Simulation summary

Calculations on LiCdSBr (space group P3m1) with r2SCAN+rVV10 shifted to the HSE06 gap yield a n(0) of 1.99, a high-frequency relative permittivity of 3.94, a refractive index at a wavelength of 589 nm of 2.07, a zero-frequency electronic birefringence Δn(0) of 0.091, a Δn(589 nm) of 0.127 and an Abbe number V_d of 14. Calculations on K3CeBr7 (space group Cm) with r2SCAN+rVV10 shifted to the HSE06 gap yield a n(0) of 1.93, a high-frequency relative permittivity of 3.71, a refractive index at a wavelength of 589 nm of 1.91, a zero-frequency electronic birefringence Δn(0) of 0.161, a Δn(589 nm) of 0.316 and a direct absorption edge (α = 1 μm⁻¹) of 1.63 eV. Calculations on Hf2Ni2AlSb (space group I-42d) with r2SCAN shifted to the HSE06 gap yield a n(0) of 4.45, a high-frequency relative permittivity of 19.8, a refractive index at a wavelength of 589 nm of 4.58, a zero-frequency electronic birefringence Δn(0) of 0.021, a Δn(589 nm) of 0.380 and a direct absorption edge (α = 1 μm⁻¹) of 0.81 eV. With r2SCAN shifted to the HSE06 gap, we obtain for BaAg4Cu3F12 (space group Im-3) a n(0) of 1.69, a high-frequency relative permittivity of 2.85, a refractive index at a wavelength of 589 nm of 1.75, an Abbe number V_d of 12, a direct absorption edge (α = 1 μm⁻¹) of 3.12 eV and a computed optical absorption onset relative to E_g of 0.05 eV. Calculations on Mg2Sc3CrS8 (space group R-3m) with r2SCAN shifted to the HSE06 gap yield a n(0) of 2.43, a high-frequency relative permittivity of 5.92, a refractive index at a wavelength of 589 nm of 2.61, a zero-frequency electronic birefringence Δn(0) of 0.020, a Δn(589 nm) of 0.027 and an Abbe number V_d of 8.8. With r2SCAN+U shifted to the HSE06 gap, we obtain for AcPaMo2O8 (space group I-4) a n(0) of 2.43, a high-frequency relative permittivity of 5.91, a refractive index at a wavelength of 589 nm of 3.09, a zero-frequency electronic birefringence Δn(0) of 0.040, a Δn(589 nm) of 0.319 and a direct absorption edge (α = 1 μm⁻¹) of 2.04 eV. With r2SCAN+rVV10 shifted to the HSE06 gap, we obtain for ordered RbI0.6Br0.4 (space group C2/m) a n(0) of 1.67, a high-frequency relative permittivity of 2.78, a refractive index at a wavelength of 589 nm of 1.70, a zero-frequency electronic birefringence Δn(0) of 0.002, a Δn(589 nm) of 0.003 and an Abbe number V_d of 30. With r2SCAN+rVV10 shifted to the HSE06 gap, we obtain for B2S2O9 (space group C2) a n(0) of 1.62, a high-frequency relative permittivity of 2.64, a refractive index at a wavelength of 589 nm of 1.63, a zero-frequency electronic birefringence Δn(0) of 0.036, a Δn(589 nm) of 0.038 and an Abbe number V_d of 93. Calculations on CoTa2O6 (space group P42/mnm) with r2SCAN+U shifted to the HSE06 gap yield a n(0) of 2.21, a high-frequency relative permittivity of 4.87, a refractive index at a wavelength of 589 nm of 2.28, a zero-frequency electronic birefringence Δn(0) of 0.070, a Δn(589 nm) of 0.069 and an Abbe number V_d of 23. With r2SCAN+rVV10 shifted to the HSE06 gap, we obtain for C24H28B2CaN16O2 (space group P-1) a n(0) of 1.67, a high-frequency relative permittivity of 2.80, a refractive index at a wavelength of 589 nm of 1.70, a zero-frequency electronic birefringence Δn(0) of 0.040, a Δn(589 nm) of 0.044 and an Abbe number V_d of 35. With r2SCAN+rVV10 shifted to the HSE06 gap, we obtain for ordered MoTe1.5Se0.5 (space group P-6m2) a n(0) of 3.92, a high-frequency relative permittivity of 15.3, a refractive index at a wavelength of 589 nm of 5.06, a zero-frequency electronic birefringence Δn(0) of 0.822, a Δn(589 nm) of 1.416 and a direct absorption edge (α = 1 μm⁻¹) of 1.33 eV. With r2SCAN shifted to the HSE06 gap+SOC, we obtain for HgGaAlTe4 (space group I-4) a n(0) of 2.98, a high-frequency relative permittivity of 8.89, a refractive index at a wavelength of 589 nm of 3.62, a zero-frequency electronic birefringence Δn(0) of 0.047, a Δn(589 nm) of 0.056 and a direct absorption edge (α = 1 μm⁻¹) of 1.77 eV. Calculations on RbBa2TaO5 (space group Immm) with r2SCAN shifted to the HSE06 gap yield a n(0) of 1.93, a high-frequency relative permittivity of 3.74, a refractive index at a wavelength of 589 nm of 1.98, a zero-frequency electronic birefringence Δn(0) of 0.063, a Δn(589 nm) of 0.068 and an Abbe number V_d of 33. Calculations on C12H8Br2CoN4 (space group P-1) with r2SCAN+rVV10 shifted to the HSE06 gap yield a n(0) of 1.81, a high-frequency relative permittivity of 3.27, a refractive index at a wavelength of 589 nm of 1.85, a zero-frequency electronic birefringence Δn(0) of 0.294, a Δn(589 nm) of 0.320 and an Abbe number V_d of 23. Calculations on Rb3PaSe4 (space group Cmmm) with r2SCAN+rVV10 shifted to the HSE06 gap yield a n(0) of 2.16, a high-frequency relative permittivity of 4.66, a refractive index at a wavelength of 589 nm of 2.33, a zero-frequency electronic birefringence Δn(0) of 0.216, a Δn(589 nm) of 0.291 and a direct absorption edge (α = 1 μm⁻¹) of 2.55 eV. Calculations on CsBaScBr6 (space group P-31c) with r2SCAN+rVV10 shifted to the HSE06 gap yield a n(0) of 1.72, a high-frequency relative permittivity of 2.96, a refractive index at a wavelength of 589 nm of 1.76, a zero-frequency electronic birefringence Δn(0) of 0.022, a Δn(589 nm) of 0.023 and an Abbe number V_d of 27. Calculations on TiFeRuGe (space group F-43m) with r2SCAN shifted to the HSE06 gap yield a n(0) of 4.56, a high-frequency relative permittivity of 20.8, a refractive index at a wavelength of 589 nm of 5.41, a direct absorption edge (α = 1 μm⁻¹) of 1.49 eV, a computed optical absorption onset relative to E_g of 0.16 eV and a direct absorption edge (α = 10 μm⁻¹) of 1.95 eV. Calculations on CsAcPtO3 (space group C2/m) with r2SCAN shifted to the HSE06 gap yield a n(0) of 2.18, a high-frequency relative permittivity of 4.75, a refractive index at a wavelength of 589 nm of 2.28, a zero-frequency electronic birefringence Δn(0) of 0.211, a Δn(589 nm) of 0.292 and a direct absorption edge (α = 1 μm⁻¹) of 3.26 eV. Calculations on Na2HfSnS4 (space group P2/m) with r2SCAN shifted to the HSE06 gap yield a n(0) of 2.81, a high-frequency relative permittivity of 7.90, a refractive index at a wavelength of 589 nm of 3.52, a zero-frequency electronic birefringence Δn(0) of 0.729, a Δn(589 nm) of 1.859 and a direct absorption edge (α = 1 μm⁻¹) of 1.79 eV. With r2SCAN+rVV10 shifted to the HSE06 gap, we obtain for C11H15Cl2NO2 (space group P21) a n(0) of 1.68, a high-frequency relative permittivity of 2.84, a refractive index at a wavelength of 589 nm of 1.71, a zero-frequency electronic birefringence Δn(0) of 0.135, a Δn(589 nm) of 0.154 and an Abbe number V_d of 33. Calculations on Ba2PrUO6 (space group I4/m) with r2SCAN+U shifted to the HSE06 gap yield a n(0) of 1.99, a high-frequency relative permittivity of 3.95, a refractive index at a wavelength of 589 nm of 2.03, a zero-frequency electronic birefringence Δn(0) of 0.035, a Δn(589 nm) of 0.037 and an Abbe number V_d of 36. Calculations on HoYAg2Te4 (space group Cmm2) with r2SCAN+rVV10 shifted to the HSE06 gap yield a n(0) of 3.07, a high-frequency relative permittivity of 9.40, a refractive index at a wavelength of 589 nm of 3.73, a zero-frequency electronic birefringence Δn(0) of 0.092, a Δn(589 nm) of 0.071 and a direct absorption edge (α = 1 μm⁻¹) of 1.95 eV. Calculations on RuTeSe (space group P2_1/c) with r2SCAN shifted to the HSE06 gap yield a n(0) of 3.82, a high-frequency relative permittivity of 14.6, a refractive index at a wavelength of 589 nm of 5.06, a zero-frequency electronic birefringence Δn(0) of 0.346, a Δn(589 nm) of 0.897 and a direct absorption edge (α = 1 μm⁻¹) of 1.92 eV. With r2SCAN+U shifted to the HSE06 gap, we obtain for Ba4YU3O12 (space group C2/m) a n(0) of 2.07, a high-frequency relative permittivity of 4.28, a refractive index at a wavelength of 589 nm of 2.34, a zero-frequency electronic birefringence Δn(0) of 0.058, a Δn(589 nm) of 0.396 and a direct absorption edge (α = 1 μm⁻¹) of 2.13 eV. Calculations on PbB12H12 (space group P31c) with r2SCAN shifted to the HSE06 gap yield a n(0) of 1.94, a high-frequency relative permittivity of 3.75, a refractive index at a wavelength of 589 nm of 1.99, a zero-frequency electronic birefringence Δn(0) of 0.013, a Δn(589 nm) of 0.014 and an Abbe number V_d of 27. Calculations on BiInO3 (space group R3c) with r2SCAN shifted to the HSE06 gap yield a n(0) of 2.25, a high-frequency relative permittivity of 5.06, a refractive index at a wavelength of 589 nm of 2.34, a zero-frequency electronic birefringence Δn(0) of 0.051, a Δn(589 nm) of 0.066 and an Abbe number V_d of 20. With r2SCAN+rVV10 shifted to the HSE06 gap, we obtain for KBaAs (space group P6_3/mmc) a n(0) of 2.74, a high-frequency relative permittivity of 7.52, a refractive index at a wavelength of 589 nm of 3.32, a zero-frequency electronic birefringence Δn(0) of 0.040, a Δn(589 nm) of 0.428 and a direct absorption edge (α = 1 μm⁻¹) of 1.41 eV. Calculations on C24H16N8O12 (space group P-1) with r2SCAN+rVV10 shifted to the HSE06 gap yield a n(0) of 1.82, a high-frequency relative permittivity of 3.33, a refractive index at a wavelength of 589 nm of 1.89, a zero-frequency electronic birefringence Δn(0) of 0.579, a Δn(589 nm) of 0.659 and an Abbe number V_d of 16. With r2SCAN+rVV10 shifted to the HSE06 gap, we obtain for C12H12ClNO5 (space group P2_1) a n(0) of 1.70, a high-frequency relative permittivity of 2.89, a refractive index at a wavelength of 589 nm of 1.73, a zero-frequency electronic birefringence Δn(0) of 0.115, a Δn(589 nm) of 0.130 and an Abbe number V_d of 31. With r2SCAN shifted to the HSE06 gap, we obtain for LiZrPdTl (space group F-43m) a n(0) of 4.53, a high-frequency relative permittivity of 20.5, a refractive index at a wavelength of 589 nm of 4.55, a direct absorption edge (α = 1 μm⁻¹) of 1.46 eV, a computed optical absorption onset relative to E_g of 0.73 eV and a direct absorption edge (α = 10 μm⁻¹) of 1.54 eV. With r2SCAN+rVV10 shifted to the HSE06 gap, we obtain for PbCPH6Br3 (space group Pm) a n(0) of 2.09, a high-frequency relative permittivity of 4.37, a refractive index at a wavelength of 589 nm of 2.26, a zero-frequency electronic birefringence Δn(0) of 0.075, a Δn(589 nm) of 0.091 and a direct absorption edge (α = 1 μm⁻¹) of 2.55 eV. Calculations on TlInF4 (space group C2/c) with r2SCAN shifted to the HSE06 gap yield a n(0) of 1.69, a high-frequency relative permittivity of 2.87, a refractive index at a wavelength of 589 nm of 1.72, a zero-frequency electronic birefringence Δn(0) of 0.020, a Δn(589 nm) of 0.023 and an Abbe number V_d of 32.